Calculated properties

Within PBEsol+DMFT, Mg4NiPtS8 (C2/m) is found to have a maximum long-time d-shell magnetic moment in the paramagnetic phase of 0.157 μB, a largest equal-time local magnetic moment of any d shell of 1.135 μB and a quasi-particle mass in units of the bare band mass of 1.106.
Within PBEsol+DMFT, Rh_Mg in zinc-blende MgSe (Rh doping level: 12.5%) is found to have a maximum long-time d-shell magnetic moment in the paramagnetic phase of 2.380 μB and a largest equal-time local magnetic moment of any d shell of 2.479 μB.
the V-Cr-Fe compound V4CrFe3 (No. 123) was studied in PBEsol+DMFT, where its maximum long-time d-shell magnetic moment in the paramagnetic phase equals 0.726 μB and its largest equal-time local magnetic moment of any d shell equals 1.870 μB.
Within PBEsol+DMFT, Va_W^0 in tungsten molybdenum vanadium telluride (W2MoVTe8) (No. 44) (24-atom supercell) is found to have a maximum long-time d-shell magnetic moment in the paramagnetic phase of 0.659 μB and a largest equal-time local magnetic moment of any d shell of 1.999 μB.
Within PBEsol+DMFT, Pt substituting for Ni in RhNiSi2 (P4mm) (1 in 8) is found to have a maximum long-time d-shell magnetic moment in the paramagnetic phase of 0.045 μB and a largest equal-time local magnetic moment of any d shell of 1.140 μB.
The (110) surface of Mn4Fe2PtNi3 (P4mm) (4.0 Å film) was studied in PBEsol+DMFT, where its maximum long-time d-shell magnetic moment in the paramagnetic phase equals 3.925 μB and its largest equal-time local magnetic moment of any d shell equals 4.007 μB.
Within PBEsol+DMFT, the (110) surface of VCrRuGa (F-43m) (4.2 Å film) is found to have a maximum long-time d-shell magnetic moment in the paramagnetic phase of 3.042 μB and a largest equal-time local magnetic moment of any d shell of 3.428 μB.
Within PBEsol+DMFT, Nb_Hf in TiHf2S2Se4 (No. 164) (1-in-8 replacement) is found to have a maximum long-time d-shell magnetic moment in the paramagnetic phase of 0.223 μB and a largest equal-time local magnetic moment of any d shell of 1.690 μB.
Within PBEsol+DMFT, the (001) surface of Ti-In compound Ti3In (No. 59) (10.5-Å-thick slab) is found to have a maximum long-time d-shell magnetic moment in the paramagnetic phase of 0.390 μB, a largest equal-time local magnetic moment of any d shell of 1.760 μB and a quasi-particle mass in units of the bare band mass of 1.336.
Hg_Ga in D03 GaFe3 (Hg doping level: 25%) was studied in PBEsol+DMFT, where its maximum long-time d-shell magnetic moment in the paramagnetic phase equals 2.336 μB and its largest equal-time local magnetic moment of any d shell equals 2.611 μB.
Within PBEsol+DMFT, Vac_Na^0 in sodium strontium ruthenium oxide (NaSrRu2O6) (No. 26) (40-atom supercell) is found to have a maximum long-time d-shell magnetic moment in the paramagnetic phase of 1.592 μB and a largest equal-time local magnetic moment of any d shell of 2.169 μB.
SrCaPd2O6 (Amm2) was studied in PBEsol+DMFT, where its maximum long-time d-shell magnetic moment in the paramagnetic phase equals 0.043 μB and its largest equal-time local magnetic moment of any d shell equals 1.117 μB.
Within PBEsol+DMFT, K6CuSi2O8 (P-1) is found to have a maximum long-time d-shell magnetic moment in the paramagnetic phase of 0.806 μB and a largest equal-time local magnetic moment of any d shell of 0.919 μB.
ScRhNi4 (F-43m) was studied in PBEsol+DMFT, where its maximum long-time d-shell magnetic moment in the paramagnetic phase equals 0.217 μB and its largest equal-time local magnetic moment of any d shell equals 1.199 μB.
C_O (site 1 of 3) in trilayer nickelate Ni3La4O8 (1-in-16 replacement) was studied in PBEsol+DMFT, where its maximum long-time d-shell magnetic moment in the paramagnetic phase equals 0.615 μB and its largest equal-time local magnetic moment of any d shell equals 1.194 μB.
Within PBEsol+DMFT, Vac_Al^0 in Ti-Ag-Al compound Ti2AgAl3 (No. 166) (24-atom supercell) is found to have a maximum long-time d-shell magnetic moment in the paramagnetic phase of 0.537 μB and a largest equal-time local magnetic moment of any d shell of 1.729 μB.